Simulation summary

r2SCAN run on ordered Ba₀.₂₅Ca₁.₇₅Hf₃O₈ (Cm, monoclinic) finished: ΔHf = -3.6 eV per atom
r2SCAN+U run on Fe₇Ba₇F₃₄ (C2/m, monoclinic) finished: ΔHf = -3.4 eV per atom
r2SCAN run on CrSc₂₃Y₈O₄₈ (P2, monoclinic) finished: ΔHf = -3.8 eV per atom
r2SCAN run on Bi₂NdO₄I (P4/mmm, tetragonal) finished: ΔHf = -2.0 eV per atom
r2SCAN run on ZnMn₈La₁₈Sb₃₆ (C2, monoclinic) finished: ΔHf = -0.9 eV per atom
r2SCAN run on InPaO4 (I41/amd) finished: ΔHf = -3.0 eV per atom
r2SCAN run on Ni₄Co₃Hf₂ (C2/m, monoclinic) finished: ΔHf = -0.4 eV per atom
r2SCAN+rVV10 run on SnZnCa (P6₃/mmc, hexagonal) finished: ΔHf = -0.6 eV per atom
r2SCAN run on Sc36Co13In5 (C2/m) finished: ΔHf = -0.3 eV per atom
r2SCAN run on Hf4Zr2N5 (C2/m) finished: ΔHf = -1.8 eV per atom
r2SCAN+rVV10 run on GaTeI (Pnma, orthorhombic) finished: ΔHf = -0.5 eV per atom
r2SCAN run on IrCdIn (Pmmm) finished: ΔHf = -0.2 eV per atom
rev-vdW-DF2 run on Bi₂AuLa (P4/nmm, tetragonal) finished: ΔHf = -0.7 eV per atom
r2SCAN run on AuNi₄₇Ge₁₆ (I4/mmm, tetragonal) finished: ΔHf = -0.2 eV per atom
r2SCAN run on Y2FeAl8 (P4/mmm) finished: ΔHf = -0.4 eV per atom
r2SCAN run on NiCaSi₃ (Cmmm, orthorhombic) finished: ΔHf = -0.5 eV per atom
r2SCAN+rVV10 run on CeScSb (I4/mmm) finished: ΔHf = -1.0 eV per atom
r2SCAN+rVV10 run on β-FeSe (P4/nmm) finished: ΔHf = -0.4 eV per atom; vs observed: formation enthalpy -69 kJ/mol (298 K)
r2SCAN+rVV10 run on YEr₇Na₂₄Br₄₈ (P1̄, triclinic) finished: ΔHf = -1.9 eV per atom
r2SCAN run on MoGaO₂ (P2/c, monoclinic) finished: ΔHf = -1.5 eV per atom
r2SCAN+rVV10 run on Bi2In2Se5 (P-3m1) finished: ΔHf = -0.5 eV per atom
r2SCAN+U run on Ba7W16SbO48 (P1) finished: ΔHf = -2.4 eV per atom
r2SCAN run on Yb2Ti2O7 (Fd-3m) finished: ΔHf = -3.4 eV per atom
r2SCAN run on GaPd₂Ca₂ (Fdd2, orthorhombic) finished: ΔHf = -0.8 eV per atom